First-principles data

Cu substitutional at the Hf site of freestanding single-layer 1T-HfS₂ was studied in DFT-HSE06 (remark: such sites, shapes and spins missed their lab check), where its total magnetic moment (spin only) in charge state 0 equals 1 μB, its distance from Cu to the nearest S atom, charge state q = 0 equals 2.21 Å, its atomic charge of Cu by Bader partitioning, total charge 0 equals 0.68 e, its total magnetic moment (spin only) in charge state -1 equals 0.0 μB, its distance from Cu to the nearest S atom, charge state q = -1 equals 2.29 Å and its atomic charge of Cu by Bader partitioning, total charge -1 equals 0.74 e. CH on Te's site in free-standing monolayer GaTe was studied in DFT-HSE06 (remark: such sites, shapes and spins missed their lab check), where its total magnetic moment (spin only) in charge state 0 equals 1 μB and its total magnetic moment (spin only) in charge state -1 equals 0.0 μB. Within DFT-HSE06, a Si vacancy with added H near the interface of HfO2/SiO2 on Si0.75Ge0.25(001) strained to Si (3.1 Å into the Si0.75Ge0.25 from interface 1, the upper (001) face of Si0.75Ge0.25 against SiO2) (remark: one site in one model) is found to have a net magnetic moment (spin only) in charge state +1 of 0.00 μB, a shortest bond length of the H atom, to Si, charge state +1 of 1.487 Å and a q_IAO(H), charge state +1 of -0.09 e. Within DFT-HSE06, a vacancy of W in free-standing monolayer WS2 (2H) under 2% biaxial tension (remark: the spin is unsure; such sites, shapes and spins missed their lab check) is found to have a total magnetic moment (spin only) in charge state -2 of 2 μB. Within DFT-HSE06, a C vacancy near the interface of SiO2 on 4H-SiC(11-20) (0.8 Å into the 4H-SiC from interface 2, at a site bonded to 1 O + 3 Si) (remark: one site in one model; the defect moves or rebonds away from this site) is found to have a net magnetic moment (spin only) in charge state +2 of 0.00 μB and a shortest O-Si distance across the vacancy in charge state +2 of 1.79 Å. an N vacancy near the interface of Si3N4 on Si(001) (2.3 Å into the amorphous Si3N4 from interface 2, at a site bonded to 3 Si) was studied in DFT-HSE06 (remark: one site in one model), where its net magnetic moment (spin only) in charge state -1 equals 0.00 μB and its closest Si–Si distance across the vacancy at charge -1 equals 2.46 Å. unsupported single-layer h-BN containing one N monovacancy (V_N) with a single Se atom on it (the relaxed defect's two sides differ, and one is called the upper, where it lands from below) was studied in HSE06-D3(BJ) on r²SCAN+rVV10 geometries, where its total magnetic moment equals 1 μB and its calculated electronic bandgap at the Gamma point (periodic sheet, 71 atoms) equals 1.42 eV. interstitial H near the interface of amorphous SiO2 on amorphous InGaZnO4 (model 2) (5.0 Å into the amorphous SiO2 from interface 2, bonded to 1 O at charge +1, bonded to 1 Si at charge -1) was studied in DFT-HSE06 (remark: one site in one model), where its net magnetic moment (spin only) in charge state -1 equals 0.00 μB, its shortest bond length of the H atom, to Si, charge state -1 equals 1.457 Å and its q_IAO(H), charge state -1 equals -0.18 e. an O vacancy with added N near the interface of amorphous Al2O3 on amorphous InGaZn4O7 (1.0 Å into the amorphous InGaZn4O7 from interface 1) was studied in DFT-HSE06 (remark: one site in one model), where its net magnetic moment (spin only) in charge state +2 equals 1 μB, its shortest bond length of the N atom, to O, charge state +2 equals 1.308 Å, its q_IAO(N), charge state +2 equals -0.43 e and its largest local magnetic moment by Hirshfeld analysis, on N, charge state +2 equals 0.60 μB. an O vacancy with added F near the interface of orthorhombic Hf0.5Zr0.5O2(100) on amorphous SiO2 (0.7 Å into the orthorhombic Hf0.5Zr0.5O2 from interface 1) was studied in DFT-HSE06 (remark: one site in one model), where its net magnetic moment (spin only) in charge state +1 equals 0.00 μB, its shortest bond length of the F atom, to Zr, charge state +1 equals 2.066 Å and its q_IAO(F), charge state +1 equals -0.49 e. Within DFT-HSE06, substitutional defect Fe_W in an unsupported 2H-WSe₂ sheet one monolayer thick (remark: may be a broken-symmetry spin state; such sites, shapes and spins missed their lab check) is found to have a total magnetic moment (spin only) in charge state +1 of 1 μB, a total magnetic moment (spin only) in charge state 0 of 2 μB and a total magnetic moment (spin only) in charge state -1 of 3 μB. an O vacancy with 2 N in place of 2 O beside it near the interface of amorphous Al₂O₃ on amorphous InGaZnO₄ (2.0 Å into the amorphous Al2O3 from interface 1) was studied in DFT-HSE06 (remark: one site in one model), where its net magnetic moment (spin only) in charge state +2 equals 0.00 μB. Within DFT-HSE06, an As vacancy near the interface of Al2O3 on cation-terminated In0.5Ga0.5As(001) (1.9 Å into the In0.5Ga0.5As from interface 2, the lower cation-terminated (001) face of In0.5Ga0.5As against Al2O3, at a site bonded to 2 Ga + 2 In) (remark: one site in one model) is found to have a net magnetic moment (spin only) in charge state +1 of 0.00 μB and a shortest Ga-In distance across the vacancy in charge state +1 of 2.74 Å. an O vacancy near the interface of SiO2 on Si(111) (3.8 Å into the amorphous SiO2 from interface 2, at a site bonded to 2 Si) was studied in DFT-HSE06 (remark: one site in one model), where its net magnetic moment (spin only) in charge state +1 equals 1 μB, its closest Si–Si distance across the vacancy at charge +1 equals 4.42 Å and its largest local magnetic moment by Hirshfeld analysis, on Si, charge state +1 equals 0.69 μB. Within DFT-HSE06, interstitial H near the a-HfO₂/a-InGaZn₄O₇ interface (1.8 Å into the amorphous HfO2 from interface 1, bonded to 1 O at charge +1, bonded to 1 Ga + 1 Zn at charge -1) (remark: one site in one model) is found to have a net magnetic moment (spin only) in charge state +1 of 0.00 μB, a shortest bond length of the H atom, to O, charge state +1 of 0.989 Å and a q_IAO(H), charge state +1 of 0.35 e. Within DFT-HSE06, a vacancy on the Mo sublattice paired with a neighbouring H adatom in free-standing monolayer 2H-MoSe₂ (remark: such sites, shapes and spins missed their lab check) is found to have a total magnetic moment (spin only) in charge state +1 of 2 μB, a distance from H to the nearest Se atom, charge state q = +1 of 1.48 Å, a height of the H atom above the outermost atomic plane (q = +1) of 1.20 Å, an atomic charge of H by Bader partitioning, total charge +1 of -0.08 e, a total magnetic moment (spin only) in charge state 0 of 3 μB and a distance from H to the nearest Se atom, charge state q = 0 of 1.48 Å. Within DFT-HSE06, the fluorine-decorated oxygen vacancy close to the a-Al₂O₃/bixbyite-In₂O₃(001) interface (2.4 Å into the bixbyite In2O3 from interface 1) (remark: one site in one model) is found to have a net magnetic moment (spin only) in charge state +1 of 0.00 μB, a shortest bond length of the F atom, to In, charge state +1 of 2.228 Å and a q_IAO(F), charge state +1 of -0.50 e. Mg_i in amorphous Si₂N₂O (charge 0, mean over cells' lowest sites) was studied in DFT-r2SCAN (remark: a learned potential made the glass; the guest binds to a flaw of the glass in some cells), where its net spin moment equals 0 μB. A Si dangling bond (backed by three Si, a model of the Pb1 centre) with added OH near the interface of Si(001)/Si₄O₅N₂ system (1.1 Å into the Si from interface 2) was studied in DFT-HSE06 (remark: one site in one model), where its net magnetic moment (spin only) in charge state 0 equals 0.00 μB. Within DFT-HSE06, free-standing 2H-MoTe₂ monolayer with an adsorbed Cr atom (remark: the same atoms are lower as another defect; such sites, shapes and spins missed their lab check) is found to have a total magnetic moment (spin only) in charge state +1 of 5 μB, a distance from Cr to the nearest Te atom, charge state q = +1 of 2.76 Å, a height of the Cr atom above the outermost atomic plane (q = +1) of 1.78 Å, an atomic charge of Cr by Bader partitioning, total charge +1 of 0.71 e, a distance from Cr to the nearest Te atom, charge state q = 0 of 2.78 Å and a height of the Cr atom above the outermost atomic plane (q = 0) of 1.83 Å. a vacant N site close to the coherent, pseudomorphic Al₀.₅Ga₀.₅N/GaN(0001) interface (6.2 Å into the GaN from interface 2, the N face, (000-1), of GaN against Al0.5Ga0.5N, at a site bonded to 4 Ga) was studied in DFT-HSE06 (remark: one site in one model), where its net magnetic moment (spin only) in charge state +2 equals 1 μB, its closest Ga–Ga distance across the vacancy at charge +2 equals 3.51 Å and its largest local magnetic moment by Hirshfeld analysis, on Ga, charge state +2 equals 0.15 μB. defect complex of an oxygen vacancy and an added nitrogen atom near the a-Al₂O₃/a-InGa₃Zn₂O₈ heterointerface (0.3 Å into the amorphous InGa3Zn2O8 from interface 1) was studied in DFT-HSE06 (remark: one site in one model), where its net magnetic moment (spin only) in charge state -1 equals 0.00 μB, its shortest bond length of the N atom, to Ga, charge state -1 equals 1.87 Å and its q_IAO(N), charge state -1 equals -1.22 e. Within rev-vdW-DF2 on r²SCAN+rVV10 geometries, one N atom on free-standing pristine monolayer 1H-WS2 (at the transition state for passing through) (remark: bonds of the sheet break open) is found to have a total magnetic moment of 1 μB. defect complex of an oxygen vacancy and an added fluorine atom near the a-HfO₂/a-InGa₃Zn₂O₈ heterointerface (0.1 Å into the amorphous HfO2 from interface 2) was studied in DFT-HSE06 (remark: one site in one model), where its net magnetic moment (spin only) in charge state +1 equals 0.00 μB, its shortest bond length of the F atom, to Hf, charge state +1 equals 2.153 Å and its q_IAO(F), charge state +1 equals -0.56 e. a freestanding TiS₃ monolayer with one inner S atom replaced by Ti was studied in DFT-HSE06 (remark: the same atoms are lower as another defect; may be a broken-symmetry spin state; such sites, shapes and spins missed their lab check), where its total magnetic moment (spin only) in charge state +1 equals 1 μB. an adatom of Cl on free-standing monolayer 1T-SnSe2 was studied in DFT-HSE06 (remark: such sites, shapes and spins missed their lab check), where its total magnetic moment (spin only) in charge state +1 equals 0.0 μB, its distance from Cl to the nearest Se atom, charge state q = +1 equals 2.14 Å, its height of the Cl atom above the outermost atomic plane (q = +1) equals 2.05 Å, its atomic charge of Cl by Bader partitioning, total charge +1 equals -0.28 e, its total magnetic moment (spin only) in charge state 0 equals 1 μB and its distance from Cl to the nearest Se atom, charge state q = 0 equals 2.33 Å. Ga at the Ge site of monolayer GeS in its puckered, phosphorene-type phase (free-standing) was studied in DFT-HSE06 (remark: such sites, shapes and spins missed their lab check), where its total magnetic moment (spin only) in charge state -1 equals 0.0 μB, its distance from Ga to the nearest S atom, charge state q = -1 equals 2.65 Å and its atomic charge of Ga by Bader partitioning, total charge -1 equals 0.59 e. Sn adatom on free-standing monolayer GaS was studied in DFT-HSE06 (remark: such sites, shapes and spins missed their lab check), where its total magnetic moment (spin only) in charge state +2 equals 0.0 μB, its distance from Sn to the nearest S atom, charge state q = +2 equals 2.70 Å, its height of the Sn atom above the outermost atomic plane (q = +2) equals 1.81 Å, its atomic charge of Sn by Bader partitioning, total charge +2 equals 1.21 e, its total magnetic moment (spin only) in charge state +1 equals 1 μB and its distance from Sn to the nearest S atom, charge state q = +1 equals 2.75 Å. Within DFT-HSE06, an adatom of Au on free-standing monolayer MoS2 (2H) under 2% biaxial tension (remark: such sites, shapes and spins missed their lab check) is found to have a total magnetic moment (spin only) in charge state +1 of 0.0 μB, a distance from Au to the nearest S atom, charge state q = +1 of 2.25 Å, a height of the Au atom above the outermost atomic plane (q = +1) of 2.19 Å, an atomic charge of Au by Bader partitioning, total charge +1 of 0.35 e, a total magnetic moment (spin only) in charge state 0 of 1 μB and a distance from Au to the nearest S atom, charge state q = 0 of 2.37 Å. Within DFT-HSE06, interstitial H near the interface of GeO2 on Ge(001) (6.3 Å into the Ge from interface 1, bonded to 2 Ge at charge +1, bonded to 1 Ge at charge -1) (remark: one site in one model; its depth differs with its charge) is found to have a net magnetic moment (spin only) in charge state -1 of 0.00 μB, a shortest bond length of the H atom, to Ge, charge state -1 of 1.658 Å and a q_IAO(H), charge state -1 of -0.17 e. one F atom + pristine 1L-WS₂ (1H phase, no substrate) (where it lands) was studied in HSE06-D3(BJ) on r²SCAN+rVV10 geometries, where its total magnetic moment equals 1 μB and its calculated electronic bandgap at the Gamma point (periodic sheet, 81 atoms) equals 1.43 eV. Within DFT-HSE06, fluorine on the nitrogen site in freestanding monolayer h-BN (remark: such sites, shapes and spins missed their lab check) is found to have a total magnetic moment (spin only) in charge state 0 of 0.0 μB, a distance from F to the nearest B atom, charge state q = 0 of 1.34 Å, an atomic charge of F by Bader partitioning, total charge 0 of -0.87 e, a total magnetic moment (spin only) in charge state -1 of 1 μB, a distance from F to the nearest B atom, charge state q = -1 of 1.34 Å and an atomic charge of F by Bader partitioning, total charge -1 of -0.88 e.